Simulation summary

VNiAs [Pnma] was studied in DFT-r2SCAN, where its largest As–ligand distance in the first coordination shell equals 2.637 Å.
Within DFT-PBEsol, orthorhombic Sn2MgAs2 [Cmc2_1, #36] (+1% [100] uniaxial strain) is found to have a largest As–ligand distance in the first coordination shell of 3.092 Å and an average strain perpendicular to the loading direction of -0.468 %.
monoclinic MoWP2As2 [Cm, #8] (+2.25% biaxial strain parallel to (010)) was studied in DFT-r2SCAN, where its largest As–ligand distance in the first coordination shell equals 2.695 Å and its perpendicular strain ε⊥ along the (010) normal equals -1.344 %.
orthorhombic B4BiAsSb2 [Amm2, #38] (-0.8% biaxial strain parallel to (001)) was studied in DFT-HSE06, where its largest As–ligand distance in the first coordination shell equals 2.185 Å and its perpendicular strain ε⊥ along the (001) normal equals 0.461 %.
monoclinic Hg2Ge2PAs3 [C2, #5] (-0.5% biaxial strain parallel to (001)) was studied in DFT-r2SCAN, where its largest As–ligand distance in the first coordination shell equals 2.659 Å and its perpendicular strain ε⊥ along the (001) normal equals 0.354 %.
Within r²SCAN+D3(BJ), monoclinic arsenic monoselenide [P2_1/c, #14] (-2% [010] uniaxial strain) is found to have a largest As–ligand distance in the first coordination shell of 2.584 Å.
monoclinic B6As5Sb [Pm, #6] (-1% biaxial strain parallel to (100)) was studied in DFT-HSE06, where its largest As–ligand distance in the first coordination shell equals 2.113 Å and its perpendicular strain ε⊥ along the (100) normal equals 0.320 %.
Within HSE06+D3, As4Te5 [P21/m] (at 1.5 GPa) is found to have a largest As–ligand distance in the first coordination shell of 2.637 Å and a change in cell volume of -8.950 %.
Within r²SCAN+D3(BJ), monoclinic AsSb5 [Cm, #8] (-2.4% biaxial strain parallel to (001)) is found to have a largest As–ligand distance in the first coordination shell of 2.691 Å and a perpendicular strain ε⊥ along the (001) normal of 3.183 %.
monoclinic SnCdAsSb [Cc, #9] (+1% [001] uniaxial strain) was studied in DFT-r2SCAN, where its largest As–ligand distance in the first coordination shell equals 2.668 Å and its average strain perpendicular to the loading direction equals -0.285 %.
Within DFT-r2SCAN, triclinic Zn2Ge2PAs3 [P1, #1] (-2% [100] uniaxial strain) is found to have a largest As–ligand distance in the first coordination shell of 2.526 Å and an average strain perpendicular to the loading direction of 0.483 %.
Within DFT-r2SCAN, orthorhombic WAs [Cmcm, #63] (+1.5% biaxial strain parallel to (001)) is found to have a largest As–ligand distance in the first coordination shell of 2.922 Å and a perpendicular strain ε⊥ along the (001) normal of -1.568 %.
monoclinic AsNS2F6 [C2/m, #12] (at a pressure of 4 GPa) was studied in HSE06+D3, where its largest As–ligand distance in the first coordination shell equals 1.737 Å and its change in cell volume equals -16.09 %.
monoclinic arsenic(V) chloride [C2/m, #12] (at a pressure of 0.5 GPa) was studied in HSE06+D3, where its largest As–ligand distance in the first coordination shell equals 2.257 Å and its change in cell volume equals -5.085 %.
orthorhombic uranium diarsenide [Pnma, #62] (+1.2% biaxial strain parallel to (100)) was studied in DFT-PBEsol, where its largest As–ligand distance in the first coordination shell equals 3.065 Å and its perpendicular strain ε⊥ along the (100) normal equals -1.564 %.
Within DFT-r2SCAN, Sc6As4TeS [C2/m] (+2% uniaxial strain along [001]) is found to have a largest As–ligand distance in the first coordination shell of 2.783 Å and an average strain perpendicular to the loading direction of -0.474 %.
monoclinic GaIn5N2As4 [Cm, #8] (-2% biaxial strain parallel to (010)) was studied in DFT-r2SCAN, where its largest As–ligand distance in the first coordination shell equals 2.762 Å and its perpendicular strain ε⊥ along the (010) normal equals 2.115 %.
Within DFT-r2SCAN, monoclinic In4NP2As [Pm, #6] (-3% biaxial strain parallel to (100)) is found to have a largest As–ligand distance in the first coordination shell of 2.623 Å and a perpendicular strain ε⊥ along the (100) normal of 1.771 %.